{"formula": "H_i in amorphous InGaZnO₄", "case": "sample #6, 168 atoms", "xc": "HISS + transition-state theory with r²SCAN prefactors", "remark": "a learned potential made the glass; the activation energy is too high, to judge by measurements", "effective activation energy of defect diffusion, charge state +1, 100 to 400 °C [eV]": 1.34, "base-10 logarithm of the diffusivity prefactor D_0 in cm²/s in the +1 charge state, 100–400 °C": -1.6}